Simulation summary

Task: estimate the r²SCAN result for rhombohedral WTi2Mo2C5 in R3m, #160 (biaxially strained by -3.6% in the (0001) plane, cell otherwise fixed).
Answer: density of states within about 0.2 eV of the Fermi level 0.406 states/eV per atom, energy relative to the unstrained cell 66.92 meV/atom and mean in-plane stress, positive in tension -31.23 GPa

Q: What does r²SCAN-L give for hexagonal YbNiAs in P-62m, #189 (P = 6 GPa)?
A: The volume is 16.2 Å³ per atom.